## CdCl2-type CdBr$_{2}$ (R$\bar{3}$m), +4.5% [11$\bar{2}$0] uniaxial strain, lateral dimensions fixed
DFT-LDA results
remark: doubtful
harmonic mean of the directional hole effective masses: 1.140 m_e

## zinc-blende GaAs (F-43m)
GGA-PBEsol results
electron band mass: 0.02 m_e
expt.: electron mass 0.066 m_e (cubic (Td), single crystal)